Computed values

| compound | system | method | isotropic part of the nitrogen-14 hyperfine tensor [MHz] | ¹⁴N anisotropic hyperfine constant b (A∥ = a + 2b) [MHz] | e²Qq/h (¹⁴N) [MHz] | atomic spin population (Voronoi partitioning) [electrons] |
|---|---|---|---|---|---|---|
| AlN (aluminium nitride) | silver atom occupying an aluminum lattice site (Ag_{Al}), charge 0, spin 1, about C1 symmetry, nucleus: N with 3 Al at 1.83 to 1.87 Å and 1 Ag at 2.12 Å, 3.49 Å from the atom with the most spin | PBEsol on HSE06 geometries | 3.28 | 4.96 | 2.17 | 0.239 |